At the MEAM (force field) level, Fe4CoNi2 (R-3m) shows a lowest zone-centre optic mode frequency (negative when imaginary) of 136.1 cm^-1.

According to GGA-PBEsol, cubic ordered Sc0.5Ga0.5N(001) surface (Fd-3m) (thickness t = 6.5 Å) has an E_surf of 1.1 J/m².

According to GGA-PBEsol, monoclinic GaScY2N4(010) surface (Cm) (thickness t = 6.5 Å) has an average nearest-neighbour interatomic distance of 2.012 Å, a slab thickness between the outermost nuclei of 6.630 Å and a minimum interatomic distance of 1.866 Å.

According to GGA-PBEsol, a (101) film of CuO (about 8 Å thick, with S for the outermost O) has a work function φ of 5.3 eV.